First-principles data

monoclinic hafnia, defect pair of a substitutional indium impurity at the hafnium site and a substitutional yttrium impurity at the hafnium site, charge -1, spin 1/2, about C1 symmetry, nucleus: Y with 7 O at 2.17 to 2.34 Å, part of the defect, 4.3 Å from the atom with the most spin | DD-PBE0 on HSE06 geometries (remark: this charge is never the stable one) | Voronoi spin population of the atom 0.002 electrons
AlSb (space group F-43m) doped with 2.7×10²⁰ cm⁻³ C occupying 1.56% of the Sb sublattice, periodic dopant array, charge state q = 0, cell fixed to the undoped r2SCAN+rVV10 lattice, no SOC | TASK on r2SCAN geometries (remark: not checked against measurements) | rigid-band EV − EF of the undoped host at the same hole density 0.115 eV | Fermi-level density of states N(EF) for the same number of holes in rigid host bands 3.5e+21 per eV per cm³
hexagonal La2O3 (P-3m1), Al on La's site next to Al on La's site, charge +1, spin 1/2, about C1 symmetry, nucleus: La with 7 O at 2.31 to 2.75 Å, 2.75 Å from the atom with the most spin | HSE06 hybrid DFT (remark: the isotropic part lacks core polarization) | lanthanum-139 principal hyperfine constant closest to zero -29.2 MHz | intermediate-magnitude principal value of the ¹³⁹La hyperfine tensor -29.3 MHz | lanthanum-139 principal hyperfine constant Azz (largest in magnitude) 31.5 MHz
the reactant complex of the gas-phase protolysis ReCl5 + H2O2 → Re(OOH)Cl4 + HCl, triplet | ωB97M-V//ωB97X-D3(BJ) (remark: not checked against measurements; strong spin-orbit coupling is left out) | ΔH_298 with respect to the isolated reactants -54.4 kJ mol⁻¹
α-quartz silicon dioxide (P3221, trigonal), defect pair of a substitutional carbon impurity at the oxygen site and copper at an interstitial site, spin magnetic moments of 1 and 0 μB in charge states -2 and -3, respectively, metastable in charge state -3 | HISS (remark: one charge is never the lowest (negative U); an unsure charge correction; such values missed their lab check) | vertical photoionization energy for electron emission from charge state -3 2.68 eV | Eem^vert (h⁺ capture, initial q = -3) 6.29 eV
non-crystalline In–Ga–Zn oxide with [In]:[Ga]:[Zn] = 10:1:1, O atom (bonded to 2 In and 1 Zn; to 3 In and 1 Zn without the defect; 2.74 Å from the defect) at an O vacancy (charge 0; the missing O was bonded to 4 In; nearest metals In at 1.4 Å, In at 2.1 Å, In at 2.2 Å, In at 2.5 Å and In at 3.8 Å) | r2SCAN meta-GGA (remark: not checked against measurements; a learned potential made the glass; it may ionize in a larger cell; with the core hole its sign may differ) | initial-state O 1s core-level binding energy shift relative to the O average in the defect-free film 0.26 eV | initial-state chemical shift of the O 1s XPS binding energy from the same atom's defect-free value 0.16 eV
the reaction Hf(NH)Br2* + H* → Hf(NH)Br* + HBr* on Hf/N-terminated HfN(100) | r2SCAN+rVV10//rev-vdW-DF2 (remark: the same calculation in rev-vdW-DF2 missed its lab check; freeing the products takes more than this barrier; the path's real top is probably higher; only an estimate, as no saddle converged; a reactant or product has no intact minimum) | activation barrier from reactants adsorbed at infinite separation 2.97 eV
amorphous oxide of In and Ga in the atomic ratio 3:1, O atom (bonded to 2 In and 2 Ga; 3.18 Å from the defect) at interstitial H (charge -1; as a hydroxyl; nearest metals Ga at 2.4 Å, In at 2.4 Å, In at 2.5 Å, In at 2.7 Å and In at 3.5 Å) | r2SCAN meta-GGA (remark: not checked against measurements; a learned potential made the glass; metals trap two of the electrons, and in HSE06 such forms are almost never as stable as charge +1; includes a lasting rearrangement of the glass; without the cell's charged background, about 0.2 eV higher per unit of positive charge; with the core hole its sign may differ) | initial-state O 1s core-level binding energy shift relative to the O average in the defect-free film 0.35 eV | initial-state chemical shift of the O 1s XPS binding energy from the same atom's defect-free value -0.01 eV
GaN (0001) slab carrying 0.75 Cl per top Ga, top Ga atom (originally bonded to 3 N and 2 Cl) carrying 2 H (the surface has 2 Cl fewer), cell area 1.05 nm² | r2SCAN+rVV10 (remark: a state may be metastable; the polar slab has an unscreened field) | Bader net atomic charge (NAC) of Ga 1.39 e | overall QTAIM (Bader) charge of the ligands -0.70 e | outward relaxation of the Ga atom 2.73 angstrom | shortest surface bond of the Ga atom 2.30 angstrom | residual coordination number of the Ga atom to the surface 2
Ru (ruthenium metal) (P63/mmc, hexagonal), pair of substitutional aluminum (replacing ruthenium) and interstitial boron atoms, 96-site supercell, pair separation 3.31 Å, 3 common host neighbors, B coordinated by 6 Ru | PBEsol on rescaled r2SCAN geometries (remark: not checked against measurements; the interaction reaches far, so further shells and periodic images may matter) | binding energy Eb (positive values indicate an attractive interaction) 0.131 eV
the gas-phase dissociative electron attachment e⁻ + Ni(CO)2(CNMe) → Ni(CO)2 + CNMe⁻ (as loosely held pieces), CNMe: methyl isocyanide | CCSD(T)//ωB97X-D3(BJ) (remark: not checked against measurements; some of this molecule's thresholds have a large triples correction) | thermodynamic threshold (T = 0 K) 1.83 eV
H_i defect in amorphous In-Zn oxide, cation ratio In:Zn = 1:5 | DD-PBE0 (remark: a learned potential made the glass; not checked against measurements; some of its traps are shallow in r2SCAN, and may ionise in a larger cell) | SD over sites of E(OH beside 2 trapped e⁻) − E(hydride) at q = -1 0.45 eV
non-crystalline In–Ga–Zn oxide with [In]:[Ga]:[Zn] = 2:3:1, O vacancy with one H 2.3 Å away (charge 0; as H on metal; the missing O was bonded to 2 In and 1 Ga; the metals nearest to the vacant site are Ga at 1.7 Å, In at 1.8 Å, In at 2.5 Å, Ga at 2.9 Å and Zn at 3.1 Å) | r2SCAN meta-GGA (remark: not checked against measurements; a learned potential made the glass; this form is never the stable one in HSE06) | standard deviation of the complete electron paramagnetic resonance line shape from hyperfine coupling to indium, gallium and hydrogen nuclei 142.1 mT | root-mean-square width of the entire electron spin resonance spectrum arising from indium, gallium and hydrogen hyperfine interactions (neglecting the nucleus that broadens it most) 49.2 mT | spin-density participation ratio normalised to a cell of about 170 atoms 0.059
[Bi(C10H12N2O8)(H2O)2]⁻ in aqueous solution, dodecahedral, singlet, ligand bound by 2 amine N and 4 carboxyl O; ligand, in any protonation state: ethylenediaminetetraacetate | ωB97M-V/SMD//B3LYP-D4 with no outer waters | Wiberg bond order, Bi–carboxyl O (minimum) 0.25 | highest WBI among the bonds from Bi to the ligand's carboxyl O atoms 0.32 | ligand amine N–Bi Wiberg bond order 0.29 | Wiberg bond index (WBI) of the Bi–water bond 0.12
otherwise bare InAs(110), reaction CH3* + H* → CH4(g) (recombinative desorption) at two top atoms that face each other across a trough (In-CH3 and As-H), surface supercell of 1.57 nm² | transition-state theory on rev-vdW-DF2//r2SCAN+rVV10 (remark: r2SCAN+rVV10 missed its lab check on barriers) | log₁₀ of the first-order rate constant for barrier crossing at 400 °C, in s⁻¹ 5.8 | log₁₀ of the first-order rate constant for barrier crossing at 550 °C, in s⁻¹ 7.0 | log₁₀ of the first-order rate constant for barrier crossing at 700 °C, in s⁻¹ 7.7
bare (11-20) face of 4H-SiC, C atom (in C2H3O2; bonded to 3 H and C) of reacted acetic acid (split into C2H3O2 (on C and Si) and H (on C)), areal coverage of 0.93 per square nanometer | r2SCAN+rVV10 (remark: other products may be lower) | interatomic distance between bonded C and H atoms 1.09 angstrom | C–C bond length 1.51 angstrom | perpendicular height above the outermost heavy atom of the adsorbate-free substrate 2.6 angstrom
bare InP(110), recoil ejection of In from the surface, kick 25° from the outward normal at a random open azimuth to the In atom, which has 3 In-P bonds to the surface and lies 0.64 Å below the highest atom, 1.47 nm² cell at 0 K | r2SCAN meta-GGA | mean length of its In-P bonds to the surface before the kick 2.51 angstrom | Bader effective charge of the struck indium atom before momentum transfer 0.84 e | mean partial charge from Bader analysis on the phosphorus attached to it before momentum transfer -0.84 e
amorphous In-Ga-Zn oxide (In:Ga:Zn = 3:2:1), In atom (bonded to 6 O; 3.86 Å from the defect) at an O vacancy holding two H (charge +2; as one H on metal and a hydroxyl; the missing O was bonded to 1 In, 1 Ga and 1 Zn; nearest metals Zn at 1.9 Å, Ga at 1.9 Å, In at 2.3 Å, Ga at 3.3 Å and In at 3.7 Å) | r2SCAN meta-GGA (remark: such values missed their lab check, which had only other elements; a learned potential made the glass) | C_Q(¹¹⁵In) 157 MHz | EFG asymmetry parameter η 0.47
Al4Sb3As (P-43m, cubic), substitutional silicon impurity at the arsenic site, ordered alloy, chemical potentials referenced to the elemental phases | HSE06 hybrid DFT (remark: not checked against measurements) | formation energy for EF in the middle of the band gap 1.55 eV | preferred defect charge q with the electron chemical potential at mid-gap -1 e | E_f(q = -1, EF = E_VBM) 2.26 eV
gas-phase reaction La(OMe)3 + H2O → La(OH)(OMe)2 + MeOH | ωB97M-V//PBE0-D3(BJ) (remark: not checked against measurements) | reaction Gibbs energy, ΔrG, at T = 298 K and p = 1 bar -2 kJ mol⁻¹ | reaction Gibbs energy, ΔrG, at T = 500 K and p = 1 bar -8 kJ mol⁻¹ | reaction Gibbs energy, ΔrG, at T = 700 K and p = 1 bar -15 kJ mol⁻¹
intermediate of the InCl2(H2O)-OIn(OH)2(H2O) + HCl reaction (In2O3 cluster model, In–O cleavage, in water), 3 further explicit waters, etchant at 1 mol/L, its parts already together, a path on which the metal first binds the new group; at this point: with the bond whole and a new group other than water on the metal | ωB97M-V/SMD//B3LYP-D4 | Wiberg bond index of the In–O bond to the leaving group 0.34 | IAO charge on the central In atom 1.21 e | net atomic charge of the leaving O from IAO population analysis -0.90 e
non-crystalline In–Ga–Zn oxide with [In]:[Ga]:[Zn] = 2:1:2, O atom (bonded to 1 In and 2 Zn; 3.79 Å from the defect) at an O vacancy with one H 3.5 Å away (charge -1; as H on metal; the missing O was bonded to 1 In, 1 Ga and 1 Zn; the metals nearest to the vacant site are Zn at 1.7 Å, In at 1.9 Å, In at 2.4 Å, Zn at 3.3 Å and In at 3.4 Å) | HSE06 on r2SCAN geometries (remark: such values missed their lab check; a learned potential made the glass; it may ionize in a larger cell; metals trap two of the electrons, and in HSE06 such forms are almost never as stable as charge +1) | ¹⁷O NMR quadrupolar coupling parameter C_Q 6.19 MHz
the reaction Al(CH3)2Cl* → Al(CH3)Cl* + CH3* on Al-terminated θ-CuAl2(001) precovered with 2.2 Me-amd per nm², 1.83 nm² cell, Me-amd: N,N'-dimethylacetamidinate | RPBE//rev-vdW-DF2 (remark: the layer has a lower arrangement that the search missed; the barrier may be too high, as the path starts above the reactants' lowest state; counts from the reactant's rearranged layer; the top may be too high, as its layer is in a higher form than the reactant's; the clean surface's cell may differ in width) | change in apparent activation energy relative to the clean surface, both measured from the gas phase 1.44 eV
diamond (carbon), defect pair of a substitutional selenium atom and a lattice vacancy, ground-state configuration along the migration path | HSE06 hybrid DFT (remark: depends on the cell's size; a rival form or path lies close; the same calculation in r2SCAN missed its lab check) | relaxation volume ΔV_rel of the 0 charge state 4.8 Å³